First-principles data

## bulk diffusion of Sn in Cu
DFT-PBEsol results
remark: the same calculation in r2SCAN missed its lab check
Q$_{d}$, including any defect formation: 1.78 eV

## Co diffusion along the coincidence interface of Cu(111) with two sheets of 2H-MoS2, 19:12 coincidence cell, rotation angle 6.6°, MoS$_{2}$ strained by -0.2% and -0.2%
r2SCAN+rVV10 results
remark: the same calculation in r2SCAN missed its lab check; an idealized interface
activation energy Q for diffusion parallel to [$\bar{1}$01], incl. any defect formation: 1.44 eV
activation energy Q for diffusion parallel to [1$\bar{2}$1], incl. any defect formation: 1.44 eV
minimum activation energy over directions, referenced to bulk diffusion: -0.67 eV
Q$_{gb}$,min − Q$_{bulk}$ + E$_{seg}$: -0.71 eV

## N diffusion along the Σ7 (0001) twist grain boundary in hcp Ru
DFT-PBEsol results
remark: the same calculation in r2SCAN missed its lab check
activation energy Q for diffusion parallel to [3$\bar{1}$$\bar{2}$0], incl. any defect formation: 1.76 eV
activation energy Q for diffusion parallel to [$\bar{1}$5$\bar{4}$0], incl. any defect formation: 1.76 eV
minimum activation energy over directions, referenced to bulk diffusion: 0.69 eV
Q$_{gb}$,min − Q$_{bulk}$ + E$_{seg}$: -0.82 eV

## grain boundary diffusion of Be along the Σ5 (310)[001] symmetric tilt grain boundary in fcc Rh
DFT-PBEsol results
remark: the same calculation in r2SCAN missed its lab check
activation energy Q for diffusion parallel to [001], incl. any defect formation: 1.68 eV
activation energy Q for diffusion parallel to [1$\bar{3}$0], incl. any defect formation: 1.73 eV
minimum activation energy over directions, referenced to bulk diffusion: -1.68 eV
Q$_{gb}$,min − Q$_{bulk}$ + E$_{seg}$: -2.66 eV

## Ta diffusion along the coincidence interface of Rh(111) with Si-terminated 3C-SiC(111), matched at 4:3 surface cells, rotated by 30°, SiC strained by 0.7% and 0.7%
DFT-PBEsol results
remark: the same calculation in r2SCAN missed its lab check; an idealized interface
activation energy Q for diffusion parallel to [$\bar{1}$01], incl. any defect formation: 3.62 eV
activation energy Q for diffusion parallel to [1$\bar{2}$1], incl. any defect formation: 3.62 eV
minimum activation energy over directions, referenced to bulk diffusion: -0.44 eV
Q$_{gb}$,min − Q$_{bulk}$ + E$_{seg}$: -0.56 eV

## interfacial diffusion of Cl at the Cu(111)/Ru(0001) coincidence interface, 13:12 interface supercell, azimuthal rotation 16.1°, misfit strain of -2.7% and -2.7% taken up by Ru
DFT-r2SCAN results
remark: this method missed its lab check; an idealized interface
activation energy Q for diffusion parallel to [$\bar{1}$01], incl. any defect formation: 1.56 eV
activation energy Q for diffusion parallel to [1$\bar{2}$1], incl. any defect formation: 1.56 eV
minimum activation energy over directions, referenced to bulk diffusion: 0.11 eV
Q$_{gb}$,min − Q$_{bulk}$ + E$_{seg}$: -0.41 eV

## Co diffusion along the coincidence interface of Cu(111) with O-terminated α-quartz SiO2(0001), matched at 4:1 surface cells, rotated by 0°, SiO2 strained by 2.8% and 2.8%
RPBE results
remark: the same calculation in r2SCAN missed its lab check; an idealized interface; may depend on the cell's width
activation energy Q for diffusion parallel to [$\bar{1}$01], incl. any defect formation: 1.18 eV
minimum activation energy over directions, referenced to bulk diffusion: -0.66 eV
Q$_{gb}$,min − Q$_{bulk}$ + E$_{seg}$: -0.86 eV

## diffusive transport of nitrogen along the Σ3[1$\bar{1}$0](112) symmetric tilt GB in tungsten (bcc)
DFT-PBEsol results
remark: the same calculation in r2SCAN missed its lab check
activation energy Q for diffusion parallel to [1$\bar{1}$0], incl. any defect formation: 1.90 eV
activation energy Q for diffusion parallel to [11$\bar{1}$], incl. any defect formation: 2.05 eV
minimum activation energy over directions, referenced to bulk diffusion: 1.14 eV
Q$_{gb}$,min − Q$_{bulk}$ + E$_{seg}$: -0.67 eV

## Si diffusion along the coincidence interface between Ru (0001) and the N-terminated (111) face of TiN, 16:13 coincidence cell, rotation angle 13.9°, TiN strained by 0.3% and 0.3%
DFT-PBEsol results
remark: the same calculation in r2SCAN missed its lab check; an idealized interface
activation energy Q for diffusion parallel to [2$\bar{1}$$\bar{1}$0], incl. any defect formation: 3.51 eV
activation energy Q for diffusion parallel to [01$\bar{1}$0], incl. any defect formation: 3.51 eV
minimum activation energy over directions, referenced to bulk diffusion: -1.11 eV
Q$_{gb}$,min − Q$_{bulk}$ + E$_{seg}$: -1.73 eV

## in-plane Zn diffusion at the Ir(111)/TiN(111) coincidence interface (Ti-terminated TiN), 16:13 coincidence cell, rotation angle 13.9°, TiN strained by 0.8% and 0.8%
RPBE results
remark: the same calculation in r2SCAN missed its lab check; an idealized interface; metastable, as the host can rebuild around the defect
activation energy Q for diffusion parallel to [$\bar{1}$01], incl. any defect formation: 3.52 eV
activation energy Q for diffusion parallel to [1$\bar{2}$1], incl. any defect formation: 3.52 eV
minimum activation energy over directions, referenced to bulk diffusion: -0.36 eV
Q$_{gb}$,min − Q$_{bulk}$ + E$_{seg}$: -0.55 eV

## in-plane Au diffusion at the Cu(111)/TiN(111) coincidence interface (Ti-terminated TiN), 4:3 coincidence cell, rotation angle 30°, TiN strained by -2.4% and -2.4%
RPBE results
remark: the same calculation in r2SCAN missed its lab check; an idealized interface
activation energy Q for diffusion parallel to [$\bar{1}$01], incl. any defect formation: 1.31 eV
activation energy Q for diffusion parallel to [1$\bar{2}$1], incl. any defect formation: 1.31 eV